{"formula": "α-cristobalite SiO2(101) with 4.9 single silanols per nm²", "case": "etch step (*NH)Si(CH3)3 + H2O(g) → *NH2 + Si(CH3)3(OH)(g) (H2O breaking the last Si-N back bond), 1.63 nm² cell", "xc": "HSE06-D3(BJ)//r2SCAN+rVV10 with a CCSD(T) cluster correction", "remark": "not checked against measurements; a better way to the gas may need less", "desorption energy of the gaseous product [eV]": 0.67}